amorphous Si79Al21 oxynitride with 78% N; r2SCAN with HSE06's shift (remark: a learned potential made the glass); calculated Tauc optical gap 4.682 eV; real part of the refractive index at 633 nm 1.938
amorphous Al58Si42 oxynitride with 27% N; HSE06 (remark: a learned potential made the glass); calculated band gap including tail states 4.368 eV
amorphous Se42Te35Ge23; r2SCAN+rVV10 (remark: a learned potential made the glass; this method failed its lab check; its conductivities tend to be low); κ_AF(600 K) 0.123 W/(m K)
amorphous ZnO/Ta2O5-doped TiO2 (14 mol% ZnO and 7.5 mol% Ta2O5); r2SCAN+rVV10 (remark: a learned potential made the glass); mass density 4.83 g/cm³